Computed values

compound & case & theory & remark & result \\
\hline
amorphous SiO$_{2}$ with a surface Si-CH$_{3}$ density of 4.1 nm⁻² & etch step (*O)3Si(CH3) + HF(g) + NH3(g) → (*O)2SiF(CH3) + *OH + NH3(g) (HF breaking the Si-O back bond, with NH3 as the proton's relay), surface Si with pre-reaction bonds to O of 1.61, 1.64 and 1.66 Å and to C of 1.84 Å, of which the 1.66 Å one breaks, lateral cell area 1.45 nm² & HSE06-D3(BJ)//r2SCAN+rVV10 with a ωB97M-V cluster correction & not checked against measurements; one patch of a glass that a learned potential made; one site of one small amorphous model & co-adsorption energy of both molecules before reaction (negative if bound) -1.12 eV \\
low-density a-InGaZnO$_{4}$ (ρ = 5.53 g/cm³) & 24 Zn atoms, no defects, quench #2 & HSE06 on r2SCAN geometries & such values missed their lab check; a learned potential made the glass & mean size of the quadrupole coupling C_Q of ⁶⁷Zn (over all) 26.0 MHz; mean size of the quadrupole coupling C_Q of ⁶⁷Zn (over the 15 bonded to 4 O) 24.1 MHz; mean size of the quadrupole coupling C_Q of ⁶⁷Zn (over the 7 bonded to 5 O) 22.9 MHz \\
free-standing rutile (P42/mnm) GeO$_{2}$(001) slab with 13 cation layers & no adsorbates & one-shot HSE06 on r2SCAN+rVV10 orbitals and geometries & not checked against measurements; the k-mesh can miss a band edge & ionisation energy (mean of both faces) 8.06 eV; electron affinity (mean of both faces) 5.44 eV; calculated band gap (counting any surface states) 2.63 eV \\
cyclo[CH(O)CH$_{2}$CH$_{2}$CHCHCH] surface species on molybdenum (110) & - & r2SCAN+rVV10//rev-vdW-DF2 & the same calculation in rev-vdW-DF2 missed its lab check & formation energy (against H2O(g), CH4(g) and H2(g)) 3.86 eV \\
orthorhombic antipolar polymorph of HfO$_{2}$ with Pbca symmetry & in-plane lattice fixed to the polar phase's (011) plane at -3% biaxial strain, most stable orientation of this phase & DFT-PBEsol & not checked against measurements & energy relative to the polar Pca21 film -20.4 meV per formula unit \\
Si(001)-(2×1) surface terminated with hydrogen except at the reaction site & band of the scissor of SiH2 bonded to two Si (one mode per cell) at the reacting site after the step Si2H6(g) → Si2H5* + H* (at the two atoms of one dimer (bare Si and bare Si)), in-plane cell area of 2.4 nm² & r2SCAN+rVV10 & the product may have lower forms & harmonic wavenumber 915 cm-1; harmonic wavenumber with D in place of H 662 cm-1 \\
intermediate of the gas-phase ligand exchange Al(CH3CH(CH3)O)(CH3)2 + AlH3 → AlH(CH3CH(CH3)O)(CH3) + AlH2(CH3) & in the singlet state, with the new bonds and those yet to be cleaved & PBE0-D3(BJ)//ωB97X-D3(BJ) & not checked against measurements & enthalpy at 298 K relative to the separated reactants -115.3 kJ/mol \\
amorphous Si3N4 with 4.3 NH2 and 4.3 NH per nm² & MoCl5 adsorbed on a full inhibitor layer of trichloro(propyl)silane (bound by Si(nPr)Cl3 + H* → SiC3H7Cl2* + HCl; 2.6 per nm²), 1.16 nm² cell & HSE06-D3(BJ)//r2SCAN+rVV10 & not checked against measurements; its electronic state is in doubt; one patch of a glass that a learned potential made; the slab has a lower form & molecular adsorption energy (negative if bound) -0.71 eV \\
an O vacancy with added H and OH near the interface of HfO2/SiO2 on Si0.75Ge0.25(001) strained to Si & 0.1 Å into the amorphous SiO2 from interface 1, the upper (001) face of Si0.75Ge0.25 against SiO2 & DFT-HSE06 & one site in one model; a lower structure may be missing; not checked against measurements & binding energy (positive if bound) relative to a free H atom and a free OH radical (charge 0 before and after) 5.95 eV; binding energy (positive if bound) relative to a free H atom and a free OH radical (Fermi level at the VBM of Si0.75Ge0.25) 5.95 eV; binding energy (positive if bound) relative to a free H atom and a free OH radical (Fermi level at mid-gap of Si0.75Ge0.25) 5.95 eV; binding energy (positive if bound) relative to a free H atom and a free OH radical (Fermi level at the CBM of Si0.75Ge0.25) 5.95 eV \\
OH-terminated amorphous Al$_{2}$O$_{3}$ (7.2 OH nm⁻²) & reaction AlMe3 → AlMe2* + Me* (AlMe3 = trimethylaluminium) at a full inhibitor layer of (dimethylamino)trimethylsilane (bound by SiMe3(NMe2) + H* → SiC3H9* + C2H7N; 2.7 per nm²), less one molecule per cell,, supercell area 1.11 nm², p$_{gas}$ = 10 Pa & transition-state theory on HSE06-D3(BJ)//r2SCAN+rVV10 & not checked against measurements; from a constrained structure, not a true saddle; one patch of a glass that a learned potential made; the slab has a lower form; with estimated vibrations & log10 of the rate constant of the reaction from the adsorbed state in s⁻¹ (250 °C) -8.1 \\
Zr-substituted perovskite CaTiO$_{3}$ (4 Zr on Ti sites per 8 formula units) & 1 SQS cell, stress = 0 & DFT (LDA) & not checked against measurements & energy relative to 0.5 perovskite CaTiO3 + 0.5 perovskite CaZrO3 93.6 meV per formula unit \\
isolated neutral Ru–La atom pair & lowest electronic state found, relative to the separated-atom limit & scalar-relativistic r2SCAN & not checked against measurements; r2SCAN's free La atom has a configuration that isn't the lowest in CCSD(T) & interaction energy (1.8 Å apart) -3.276 eV; interaction energy (2 Å apart) -5.507 eV \\
H-transfer step from adsorbed CH$_{3}$N to the Ru(10$\bar{1}$5) surface, CH$_{3}$N* → CH$_{2}$N* + H* & - & RPBE//rev-vdW-DF2 & - & activation barrier from the adsorbed reactant 0.75 eV \\
interstitial O in amorphous In-Ga oxide (In:Ga = 2:1) & mean over 3 sites with 2 In + 1 Ga around the defect's anion, Fermi level at the conduction band minimum, against ½O2 & DFT-HSE06 & a learned potential made the glass; not checked against measurements, and a related check on crystals missed & formation energy (charge -2) -0.73 eV \\
Si$_{0.5}$Ge$_{0.5}$(100)-(2×1) with its dimer atoms each bearing one Cl & etch step (*Si)SiCl3 + Cl(g) → *Si• + SiCl4(g) (Cl• breaking the last Si-Si back bond; once the site has reacted with 2 Cl2), surface area of 1.22 nm² per cell & rev-vdW-DF2//r2SCAN+rVV10 & r2SCAN+rVV10 missed its lab check on barriers; includes the strain of a crowded layer; one random arrangement of the alloy; semilocal DFT tends to lower or remove radicals' barriers; without the halogen atom's spin-orbit coupling & transition-state energy (relative to the separated reactants) -0.12 eV \\
bare Cu(111) slab & reaction Hf(NEtMe)4 → Hf(NEtMe)3* + NEtMe* (Hf(NEtMe)4 = tetrakis(ethylmethylamido)hafnium) at a full inhibitor layer of ethanol (bound by EtOH → C2H5O* + ½ H2; 4.7 per nm²), supercell area 1.48 nm², p$_{gas}$ = 10 Pa & transition-state theory on r2SCAN+rVV10 & not checked against measurements; a product has no bond to the surface, and might desorb; from a constrained structure, not a true saddle; includes a rearrangement of the surface; the inhibitors move aside, over an unknown barrier; with estimated vibrations & log10 of the net rate per site in s⁻¹, ignoring competing reactions (150 °C) -11.4; log10 of the net rate per site in s⁻¹, ignoring competing reactions (250 °C) -10.3; log10 of the net rate per site in s⁻¹, ignoring competing reactions (350 °C) -9.8 \\
interstitial O in a stack of monoclinic HfO2(010) between Mo(110) electrodes with 5.6 more O per nm² & monoclinic HfO$_{2}$ side of interface 1, 3.8 Å from the outer electrode plane, sheet density 9.4×10¹³ cm⁻² & DFT-HSE06 & one site in one model; the defect moves or rebonds away from this site; only one void was searched; not checked against measurements & formation energy at the electrode's Fermi level (against O2 molecules) -3.70 eV \\
amorphous In-Ga-Zn-O (In:Ga:Zn = 1:1:4) & metal with a share of the trapped electrons at an O vacancy (charge 0) & r2SCAN ΔSCF & not checked against measurements; a learned potential made the glass; some sites include a lasting rearrangement of the glass & core-level Ga 2p binding-energy shift (relative to its element's mean in the defect-free film, mean over 8 sites where that is Ga) -0.30 eV; core-level Ga 2p binding-energy shift (relative to its element's mean in the defect-free film, lowest of 8 sites where that is Ga) -0.62 eV; core-level Ga 2p binding-energy shift (relative to its element's mean in the defect-free film, highest of 8 sites where that is Ga) 0.00 eV; scatter (1σ) of the core-level Ga 2p binding-energy shift (over 8 sites where that is Ga) 0.17 eV \\
the reaction SiH3* → SiH2* + H* on Ir(111) & - & harmonic transition-state theory on RPBE//rev-vdW-DF2 & no saddle was found on the path & log10 of the forward rate constant in s⁻¹ (200 °C) 13.0; log10 of the forward rate constant in s⁻¹ (300 °C) 13.1; log10 of the forward rate constant in s⁻¹ (400 °C) 13.1; log10 of the backward rate constant in s⁻¹ (300 °C, per site at unit coverages) 5.3 \\
the reaction (Cp)* → cyclo[CCHCHCHCH]* + H* on Rh(111) precovered with 9.9 O per nm² & 1.01 nm² cell & rev-vdW-DF2 & the layer rearranges into a higher form than its reference, and a lower one may exist; the search may have missed a lower arrangement of the layer & C-H distance in the transition state (breaking bond) 1.81 Å; magnitude of the transition state's imaginary frequency (rigid slab) 554 cm-1; net Bader charge on the adsorbate in the transition state 0.03 e; zero-point correction to the forward barrier -0.19 eV \\
loss of the CH$_{3}$CH(CH$_{2}$)CH$_{3}$ ligand from Al(CH$_{3}$CH(CH$_{2}$)CH$_{3}$)Br$_{2}$* to form AlBr$_{2}$* and CH$_{3}$CH(CH$_{2}$)CH$_{3}$* on the Al-terminated (110) surface of Al$_{3}$Ti & - & rev-vdW-DF2 & - & Al-C distance in the transition state (breaking bond) 2.18 Å; magnitude of the transition state's imaginary frequency (rigid slab) 25 cm-1; net Bader charge on the adsorbate in the transition state -1.21 e; zero-point correction to the forward barrier -0.02 eV \\
L12 VIr$_{3}$ & r2SCAN lattice parameters and atomic positions & DFT-PBEsol & - & mean Fermi velocity 6.39 ×10⁵ m/s \\